First-principles data

When CsLiMoBr6 (C2) is calculated with r2SCAN+U+rVV10, the electrons per atom (filled shells, Cs 5p) is 6.0, the band centre from the valence band top (filled shells, Cs 5p) is -6.99 eV, the electrons per atom (filled shells, Mo 4d) is 4.5, the band centre from the valence band top (filled shells, Mo 4d) is -3.02 eV, the electrons per atom (filled shells, Br 4p) is 5.4 and the band centre from the valence band top (filled shells, Br 4p) is -1.62 eV.